formula, symmetry, method, remark, net spin moment [μB/atom]
Mn₅RhPd₂, "R-3m, #166", r2SCAN, -, 1.70
α-MnSe, Fm-3m, HSE06, -, 0.00
chalcopyrite AgFeSe₂, -, HSE06, -, 0.00
SrVF₄, "Cmc2₁, #36", r²SCAN+U, -, 0.00
Tl6ThI10, C2/m, r²SCAN+rVV10, -, 0.00
RbSiON, "Iba2, #45", r2SCAN, -, 0.00
PuPtAs, P63/mmc, r2SCAN, -, 0.00
RbCrI₃, "P-1, #2", r²SCAN+rVV10, -, 0.00
Cs₂Ba(O₂)₂, "I-42d, #122", r2SCAN, -, 0.00
half-Heusler TiPdSb, -, r2SCAN, the magnetic order is undecided, 0.00
Na₂LiPS₄, "I-42m, #121", HSE06, -, 0.00
K4ScCr2F12, I41md, r2SCAN, -, 0.00